DFT results

compound; space group; system; method; remark; result
h-BN-like AlN with 41.7% Lu substitution on the cation sublattice, layers constrained to be planar; -; cell and ions relaxed to zero stress, single Al₂₈Lu₂₀N₄₈ SQS cell; r²SCAN+rVV10; -; "Q_Bader(Al), mean 2.49 e; Q_Bader(Lu), mean 1.93 e; Q_Bader(N), mean -2.26 e"
indium gallium zinc oxide InGaZnO₄; P2/m; zinc-on-gallium antisite paired with a zinc-on-gallium antisite, no cation disorder, lowest-energy defect geometry at each charge; HSEsol; "the supercell may bias an open shell's anisotropy; not checked against measurements"; "strain derivative of the formation energy in charge state 0 under tensile biaxial strain in the (001) plane -66 meV/%; dE_f/dε (uniaxial stress ∥ [100], tensile ε > 0, q = 0) -18 meV/%"
Cu at the Σ5 (310)[001] symmetric tilt grain boundary in fcc Rh; -; substituting for Rh, 4.38 solute atoms per nm²; PBEsol + Landauer transport; "the same calculation in r2SCAN missed its lab check on pure metals' clean boundaries; may not be converged"; "solute-induced increase in specific grain boundary resistance 0.055 fΩ m²; resistance–area product (RA) 0.599 fΩ m²; mean electron reflectance 58.5 %; Landauer conductance per unit area 0.9766 ×10¹⁵ S/m²"
Mo; Im3̄m; chlorine interstitial, HCl and H₂ partial pressures of 1 bar each, compound formation neglected; RPBE on rescaled r²SCAN geometries; not checked against measurements; "log₁₀ solubility of Cl (Cl/host atomic ratio) at 100 °C -102.1; log₁₀ solubility of Cl (Cl/host atomic ratio) at 400 °C -58.7; log₁₀ solubility of Cl (Cl/host atomic ratio) at 800 °C -38.5"
amorphous SiO₂ surface bearing 4.1 OH per square nanometer; -; "etch step (*O)2Si(OH)2 + H2O(g) + H2O(g) → (*O)Si(OH)3 + *OH + H2O(g) (H2O breaking the Si-O back bond, with a second H2O as the proton's relay; once the site has reacted with 1 H2O), Si site with initial Si-O bond lengths of 1.61, 1.63, 1.63 and 1.63 Å, cleavage of the 1.63 Å bond, 1.45 nm² surface cell"; r²SCAN+rVV10; "one patch of a glass that a learned potential made; one site of one small amorphous model; the surface is metastable, as it has a lower form; charges from the smooth valence density"; net Bader charge on the Si atom involved in the reaction at the transition state 3.22 e
one Ag atom on free-standing monolayer 1H-MoS₂ with one S vacancy in the top face, under 4% biaxial tensile strain; -; -; r²SCAN+rVV10; this method missed its lab check; "binding energy at the most stable site, relative to the free atom (positive = bound) 3.06 eV; saddle-point energy for permeation relative to the free atom 0.80 eV; adsorption energy at the most stable site relative to bulk Ag, negative if more stable than the bulk 0.10 eV; transition-state energy for passing through the sheet, relative to bulk Ag 3.96 eV; relative energy of the deepest site (zero: adatom on pristine sheet) -1.94 eV; energy change from an adatom on the pristine sheet to the transition state for crossing the sheet 1.92 eV"
barium magnesium germanide BaMg₄Ge₃; P4/mmm; r2SCAN-optimized geometry; r²SCAN+SOC; its Fermi surface is small, so slight doping could change this greatly; "specific Sharvin conductance, (001) plane 0.0384 ×10¹⁵ S/m²; specific Sharvin conductance, (100) plane 0.0415 ×10¹⁵ S/m²; specific Sharvin conductance, (110) plane 0.0460 ×10¹⁵ S/m²; specific Sharvin conductance, (101) plane 0.0430 ×10¹⁵ S/m²; specific Sharvin conductance, (111) plane 0.0456 ×10¹⁵ S/m²"
SnF(OH)₂ + F⁻ channel of DEA to gaseous SnF₂(OH)₂; -; -; ωB97M-V//ωB97X-D3(BJ); not checked against measurements; thermodynamic threshold energy at 0 K 1.36 eV
M-phase (P21/c) ZrO₂ (100) film with 12 layers of metal ions and vacuum on both sides; -; without adsorbed species; r²SCAN on r²SCAN+rVV10 geometries; not checked against measurements; "γ_surf (mean of both faces) 1.73 J/m^2; E_rel (reference: bulk monoclinic P21/c) 249.1 meV per cation; magnitude of the vacuum-level offset between the two faces 0.02 eV"
bare Ru(0001); -; "Cl atom (in Cl2Si; bonded to Si) of reacted SiH2Cl2 (split into Cl2Si (on Ru) and 2 × H (on Ru)), coverage 0.99 per nm²"; RPBE ΔSCF on r²SCAN+rVV10 geometries; "not checked against measurements; other products may be lower"; Cl 2p3/2 core-level shift (CLS) from Cl bound to Si in gas-phase SiH₂Cl₂ after conversion to the vacuum scale by adding the adsorbate-free surface's work function -2.60 eV
sp²-bonded a-BN; -; one NH3 molecule, at the top of the barrier for crossing a ring of 9 B and 9 N at one periodic cell's bottleneck, centred 2.48 Å from the nearest atom of the undisturbed structure, closest gas–glass contact H–N 1.96 Å; r²SCAN+rVV10; "the glass is a bond-switching model; for the intact gas, which may also react with the glass; the barrier is only a lower bound for its path; one of the path's saddles is unconfirmed, so the barrier may be too low; a lower path may be missing"; "guest harm. vib. freq. (7th highest, glass fixed) 550 1/cm; guest harm. vib. freq. (8th highest, glass fixed) 400 1/cm; guest harm. vib. freq. (9th highest, glass fixed) 370 1/cm; guest harm. vib. freq. (10th highest, glass fixed) 300 1/cm; guest harm. vib. freq. (11th highest, glass fixed) 230 1/cm"
the gas-phase ion-pair formation e⁻ + AlMe(OMe) → AlMe⁺ + OCH3⁻ + e⁻; -; -; B2GP-PLYP-D3(BJ)//ωB97X-D3(BJ); not checked against measurements; thermodynamic threshold energy at 0 K 9.61 eV